Calculated properties

non-crystalline SiO$_2$ with 4.1 surface OH groups per square nanometer, reaction [C7H17NO2Si]H* + MoCl5 → [C7H17NO2Si]MoCl4* + HCl at a full inhibitor layer of (3-aminopropyl)triethoxysilane (bound by APTES + H* → SiC7H18NO2* + C2H6O; 1.4 per nm²), supercell area of 1.45 nm² | HSE06-D3(BJ)//r2SCAN+rVV10 (remark: not checked against measurements; an unconfirmed saddle; one patch of a glass that a learned potential made; the slab has a lower form) | energy of the transition state with respect to the separated reactants: -0.23 eV | E$_a$ from the adsorbed state: 0.58 eV
clean Ru(0001), reaction [C5H7O2]* + Ru(PhEt)(Et-chd) → [C5H7O2]Ru(PhEt)* + Et-chd (Ru(PhEt)(Et-chd) = (1-ethyl-1,4-cyclohexadiene)(ethylbenzene)ruthenium) at a full inhibitor layer of acetylacetone (enol) (bound by Hacac → C5H7O2* + ½ H2; 2.5 per nm²), less one molecule per cell,, supercell area of 1.57 nm² | optB88-vdW//r2SCAN+rVV10 (remark: not checked against measurements; from a constrained structure, not a true saddle; the constraint may raise the top; the true top may be higher) | energy of the transition state with respect to the separated reactants: 1.04 eV | E$_a$ from the adsorbed state: 2.39 eV
non-crystalline HfO$_2$ with 6.7 surface OH groups per square nanometer, reaction O-H* + MoCl5 → O-MoCl4* + HCl at a full inhibitor layer of 3-hexyne (bound by hexyne + H* → C6H11*; 2.5 per nm²), less one molecule per cell,, supercell area of 1.19 nm² | optB88-vdW//r2SCAN+rVV10 (remark: not checked against measurements; from a constrained structure, not a true saddle; one patch of a glass that a learned potential made; the true top may be higher) | energy of the transition state with respect to the separated reactants: -1.50 eV | E$_a$ from the adsorbed state: 0.00 eV | inhibitor-induced shift in transition-state energy (inhibited minus uninhibited surface, each at its best site): 0.39 eV
non-crystalline Al$_2$O$_3$ with 7.2 surface OH groups per square nanometer, reaction BCl3 → BCl2* + Cl*, supercell area of 1.11 nm² | HSE06-D3(BJ)//r2SCAN+rVV10 (remark: r2SCAN+rVV10 missed its lab check on barriers; one patch of a glass that a learned potential made; other bonds change too; the slab has a lower form) | energy of the transition state with respect to the separated reactants: -1.51 eV
bare W(110), reaction AlEt3 → C6H14Al* + H* (by C-H scission; AlEt3 = triethylaluminium) at a full inhibitor layer of (dimethylamino)trimethylsilane (bound by SiMe3(NMe2) → SiC5H14N* + ½ H2; 2.0 per nm²), 1.48 nm² cell | r2SCAN+rVV10 (remark: not checked against measurements; the top may be a constrained point on the way into the layer) | energy of the transition state with respect to the separated reactants: 0.14 eV | inhibitor-induced shift in transition-state energy (inhibited minus uninhibited surface, each at its best site): 2.52 eV
amorphous Si3N4 with 4.3 NH2 and 4.3 NH per nm², reaction N-H* + MoCl5 → N-MoCl4* + HCl at a full inhibitor layer of dichlorodimethylsilane (bound by SiMe2Cl2 + H* → SiC2H6Cl* + HCl; 2.6 per nm²), 1.16 nm² cell | r2SCAN+rVV10 (remark: not checked against measurements; from a constrained structure, not a true saddle; its edge-sharing tetrahedra may be unusually reactive; one patch of a glass that a learned potential made; the slab has a lower form) | energy of the transition state with respect to the separated reactants: 0.18 eV | inhibitor-induced shift in transition-state energy (inhibited minus uninhibited surface, each at its best site): 1.18 eV
TiN (100), bare, reaction MoCl5 → MoCl4* + Cl* at a full inhibitor layer of thiophene (bound by thiophene → C4H3S* + ½ H2; 3.9 per nm²), less one molecule per cell,, supercell area of 1.78 nm² | optB88-vdW//r2SCAN+rVV10 (remark: not checked against measurements; its electronic state is in doubt) | energy of the transition state with respect to the separated reactants: -3.20 eV | inhibitor-induced shift in transition-state energy (inhibited minus uninhibited surface, each at its best site): 1.87 eV | E(adsorbed products) − E(separated reactants): -3.80 eV
clean Cu(111), reaction HfCl4 → HfCl3* + Cl* at a full inhibitor layer of butylphosphonic acid (bound by BuPO3H2 → PC4H10O3* + ½ H2; 5.4 per nm²), supercell area of 1.48 nm² | optB88-vdW//r2SCAN+rVV10 (remark: not checked against measurements; the inhibitors move aside, over an unknown barrier; the top may be a constrained point on the way into the layer) | energy of the transition state with respect to the separated reactants: 2.99 eV | inhibitor-induced shift in transition-state energy (inhibited minus uninhibited surface, each at its best site): 3.69 eV
clean Mo(110), reaction SiH2(NEt2)2 → C8H21N2Si* + H* (by C-H scission; SiH2(NEt2)2 = bis(diethylamino)silane) at a full inhibitor layer of butanethiol (bound by BuSH → C4H9S* + ½ H2; 5.9 per nm²), supercell area of 1.54 nm² | rev-vdW-DF2//r2SCAN+rVV10 (remark: not checked against measurements; from a constrained structure, not a true saddle) | energy of the transition state with respect to the separated reactants: 4.76 eV | E$_a$ from the adsorbed state: 5.22 eV | inhibitor-induced shift in transition-state energy (inhibited minus uninhibited surface, each at its best site): 7.33 eV
hydrogenated amorphous silicon carbide (SiC:H) with 42% H (modelled as Si40C44H60), reaction Si-H + HF → Si-F + H2 of one molecule with one Si-H bond, at one 1.49 Å bond picked for a low transition state, with the attacked Si bonded to H at 1.49, C at 1.85, C at 1.93 and C at 1.97 Å, and the leaving H to 1 Si | rev-vdW-DF2 on r2SCAN+rVV10 geometries (remark: barely checked against measurements; the glass is a bond-switching model; probably about 0.2 eV too low, to judge by coupled cluster on molecules) | energy of the transition state with respect to the separated reactants (free molecule and glass): 0.83 eV | activation energy relative to the molecule's lowest-energy state next to the bond: 1.10 eV
amorphous organosilicate dielectric (SiCOH) averaging 0.67 methyl groups per silicon atom (simulated as Si$_{27}$C$_{18}$O$_{45}$H$_{54}$), reaction Si-CH3 + H2 → Si-H + CH4 of one molecule with one Si-CH3 bond, 3 typical bonds, averaged | PBE0-D3(BJ) on r2SCAN+rVV10 geometries (remark: barely checked against measurements; the glass is a bond-switching model; probably about 0.2 eV too low, to judge by coupled cluster on molecules) | energy of the transition state with respect to the separated reactants (free molecule and glass): 2.99 eV | activation energy relative to the molecule's lowest-energy state next to the bond: 3.10 eV